Q: What does GW (G₀W₀@r2SCAN) give for Ag2CdO4 in I41/a?
A: The calculated smallest direct gap is 1.74 eV, the quasiparticle weight at the valence band maximum is 0.68, the QP weight at the CBM is 0.72, the calculated E_g^SOC is 1.72 eV and the calculated smallest same-k valence-to-conduction gap with SOC is 1.74 eV.

Q: What does r²SCAN give for Sr₂Rh₃IrSn₄ intermetallic in P4̄m2?
A: The iridium electric field gradient (V_zz) is 7.17 ×10²¹ V/m² and the asymmetry parameter of the electric field gradient at Ir is 0.00.

Q: What does r²SCAN give for the Mössbauer signal from 193Ir nuclei in BaIr₂Sn₂ intermetallic in I4/mmm?
A: The electric quadrupole splitting at the iridium nucleus is -0.14 mm/s.

Q: What does r2SCAN + spin-orbit coupling give for the zirconium iron germanide Zr₂Fe₃Ge in P6₃/mmc?
A: The orbital contribution to the Zr magnetic moment with spins oriented along the c axis is -0.020 Bohr magnetons, the orbital contribution to the Fe magnetic moment with spins oriented along the c axis is 0.051 Bohr magnetons, the zirconium orbital moment m_orb for S ∥ a is -0.026 Bohr magnetons and the iron orbital moment m_orb for S ∥ a is 0.059 Bohr magnetons.

Q: What does r²SCAN give for Au1 Hf1 Ni2 Zn3 Zr2 in Amm2?
A: The hafnium electric field gradient (V_zz) is 8.49 ×10²¹ V/m², the asymmetry parameter of the electric field gradient at Hf is 0.05, the unsigned quadrupole coupling constant (QCC) of Hf is 692 MHz and the Hf NQR frequency ν_NQR (highest line) is 148 MHz.

Q: What does r2SCAN+rVV10 shifted to the HSE06 gap give for C31H16BF13N2 in P1?
A: The index of refraction n for 589 nm light is 2.98.

Q: What does r²SCAN give for the 197Au Mössbauer spectrum of Hf7AuC5 in Cmcm?
A: The electric quadrupole splitting at the gold nucleus is 3.78 mm/s, the gold electric field gradient (V_zz) is 33.4 ×10²¹ V/m² and the asymmetry parameter of the electric field gradient at Au is 0.64.

Q: What does r²SCAN give for LaNb4S8 in C2/m?
A: The closest Nb–S contact distance is 2.43 Å and the closest La–S contact distance is 2.84 Å.

Task: estimate the r2SCAN+rVV10 shifted to the HSE06 gap result for NaPdH2F8 in P-1.
Answer: direct absorption coefficient at 589 nm 23 per μm

Q: What does r2SCAN+rVV10 with HSE06 band edges give for BiClTe on GeBi2Te4?
A: The conduction-band edge of BiClTe above that of GeBi₂Te₄ is 0.233 eV.

Task: estimate the r²SCAN result for NASICON-type KHf₂(PO₄)₃ (temp. 300 K).
Answer: c-axis κ_ph within one 100 nm crystallite 1.2 W/mK

Q: What does r²SCAN give for Ge1 Ir1 S1 in P2₁/c?
A: The iridium electric field gradient (V_zz) is 17.0 ×10²¹ V/m² and the asymmetry parameter of the electric field gradient at Ir is 0.27.

Q: What does r²SCAN give for the lanthanum copper silicide La₂CuSi in P2₁/m?
A: The copper electric field gradient (V_zz) is 6.65 ×10²¹ V/m², the asymmetry parameter of the electric field gradient at Cu is 0.62, the unsigned quadrupole coupling constant (QCC) of Cu is 35.4 MHz, the Cu NQR frequency ν_NQR (highest line) is 18.8 MHz, the silicon electric field gradient (V_zz) is 0.56 ×10²¹ V/m² and the asymmetry parameter of the electric field gradient at Si is 0.35.

Task: estimate the r2SCAN+rVV10 result for the barium rhodium chloride Ba₄RhCl₃ in P2/c.
Answer: net magnetization 0.0 μ_B/atom

Q: What does r²SCAN give for the Mössbauer signal from 197Au nuclei in YAuGa₃ intermetallic in I4̄m2?
A: The electric quadrupole splitting at the gold nucleus is -1.61 mm/s, the gold electric field gradient (V_zz) is -15.2 ×10²¹ V/m² and the asymmetry parameter of the electric field gradient at Au is 0.00.

Task: estimate the HSE06 + spin-orbit coupling result for electrons in LaRhTeO6 in P-31c.
Answer: (S²σ/τ)_max at room temperature 18 ×10¹⁰ W/(m K² s), (S²σ/τ)_max at T = 600 K 26 ×10¹⁰ W/(m K² s) and (S²σ/τ)_max at T = 900 K 27 ×10¹⁰ W/(m K² s)